Computed values

1. bare Al(111) substrate, ordered monolayer of the alkyne C12H5F17 (R-C≡CH → RCC* + ½ H2, R = 1H,1H,2H,2H-perfluorodecyl), molecular coverage 3.63 nm⁻², 1 per periodic cell: r2SCAN+rVV10 on rev-vdW-DF2 geometries (remark: not checked against measurements; a thicker slab binds a little more weakly) SAM formation energy per molecule vs the unfunctionalized surface and gas-phase precursor (negative if exothermic) -1.21 eV
2. uncoated RuAl(110) substrate, ordered monolayer of the carboxylic acid C12H25NO2 (R-COOH → RCOO* + ½ H2, R = 11-aminoundecyl), molecular coverage 5.32 nm⁻², 2 per periodic cell: BEEF-vdW on rev-vdW-DF2 geometries (remark: not checked against measurements; r2SCAN+rVV10's magnetism here may be an artefact) SAM formation energy per molecule vs the unfunctionalized surface and gas-phase precursor (negative if exothermic) -1.77 eV, WF of the uncoated surface 4.91 eV
3. bare Ni(111) substrate, ordered monolayer of the thiol C12H26S (R-SH → RS* + ½ H2, R = dodecyl), molecular coverage 3.85 nm⁻², 1 per periodic cell: optB88-vdW on rev-vdW-DF2 geometries (remark: not checked against measurements) SAM formation energy per molecule vs the unfunctionalized surface and gas-phase precursor (negative if exothermic) -2.92 eV
4. bare Ta(110) substrate, ordered monolayer of the alkyne C6H10 (R-C≡CH → RCC* + ½ H2, R = butyl), molecular coverage 3.72 nm⁻², 2 per periodic cell: optB88-vdW on rev-vdW-DF2 geometries (remark: not checked against measurements) SAM formation energy per molecule vs the unfunctionalized surface and gas-phase precursor (negative if exothermic) -4.15 eV
5. bare rutile TiO2(110), ordered monolayer of the carboxylic acid C7HF5O2 (R-COOH → RCOO* + H*, R = pentafluorophenyl, H* on a surface anion), 2.09 molecules per nm², 2 per cell: rev-vdW-DF2 (remark: not checked against measurements; sensitive to the slab's thickness) SAM formation energy per molecule vs the unfunctionalized surface and gas-phase precursor (negative if exothermic) -2.11 eV, monolayer formation energy per unit area from the uncoated surface and the gas (negative if favourable) -4.4 eV/nm²
6. bare Pt(111) substrate, ordered monolayer of the carboxylic acid C12H24O3 (R-COOH → RCOO* + ½ H2, R = 11-hydroxyundecyl), molecular coverage 4.28 nm⁻², 2 per periodic cell: optB88-vdW on rev-vdW-DF2 geometries (remark: not checked against measurements) SAM formation energy per molecule vs the unfunctionalized surface and gas-phase precursor (negative if exothermic) -1.63 eV
7. uncoated GaN(10-10) substrate, ordered monolayer of the phosphonic acid C12H24F3O3P (R-PO(OH)2 → RPO3H* + H*, R = 12,12,12-trifluorododecyl, H* on a surface anion), molecular coverage 4.06 nm⁻², 2 per periodic cell: optB88-vdW on rev-vdW-DF2 geometries (remark: not checked against measurements; protons moved, so the layer isn't quite the equation's product) SAM formation energy per molecule vs the unfunctionalized surface and gas-phase precursor (negative if exothermic) -5.79 eV
8. uncoated TiC(100) substrate, ordered monolayer of the carboxylic acid C5H10O2 (R-COOH → RCOO* + ½ H2, R = butyl), molecular coverage 3.57 nm⁻², 1 per periodic cell: optB88-vdW on rev-vdW-DF2 geometries (remark: not checked against measurements) SAM formation energy per molecule vs the unfunctionalized surface and gas-phase precursor (negative if exothermic) -1.61 eV
9. bare rutile SnO2(110), ordered monolayer of the phosphonic acid C11H26NO3P (R-PO(OH)2 → RPO3H* + H*, R = 11-aminoundecyl, H* on a surface anion), molecular coverage 4.66 nm⁻², 2 per periodic cell: rev-vdW-DF2 (remark: not checked against measurements; sensitive to the slab's thickness; not every molecule is bonded to the surface; a proton has passed between the heads, so the equation gives their average form) SAM formation energy per molecule vs the unfunctionalized surface and gas-phase precursor (negative if exothermic) -3.52 eV, monolayer formation energy per unit area from the uncoated surface and the gas (negative if favourable) -16.4 eV/nm²
10. bare tetragonal SrTiO3(001), SrO-ended, ordered monolayer of the carboxylic acid C11H5F17O2 (R-COOH → RCOO* + H*, R = 1H,1H,2H,2H-perfluorodecyl, H* on a surface anion), molecular coverage 1.65 nm⁻², 1 per periodic cell: BEEF-vdW on rev-vdW-DF2 geometries (remark: not checked against measurements) SAM formation energy per molecule vs the unfunctionalized surface and gas-phase precursor (negative if exothermic) -3.16 eV
11. uncoated NiAl(110) substrate, ordered monolayer of the phosphonic acid C12H24F3O3P (R-PO(OH)2 → RPO3H* + ½ H2, R = 12,12,12-trifluorododecyl), molecular coverage 2.89 nm⁻², 1 per periodic cell: rev-vdW-DF2 (remark: not checked against measurements) SAM formation energy per molecule vs the unfunctionalized surface and gas-phase precursor (negative if exothermic) -3.27 eV, monolayer formation energy per unit area from the uncoated surface and the gas (negative if favourable) -9.4 eV/nm², WF of the uncoated surface 4.92 eV
12. alpha-phase Al2O3 with a clean exposed (1-102) plane, ordered monolayer of the thiol C10H5F17S (R-SH → RS* + H*, R = 1H,1H,2H,2H-perfluorodecyl, H* on a surface anion), molecular coverage 2.05 nm⁻², 1 per periodic cell: r2SCAN+rVV10 on rev-vdW-DF2 geometries (remark: not checked against measurements) SAM formation energy per molecule vs the unfunctionalized surface and gas-phase precursor (negative if exothermic) -2.57 eV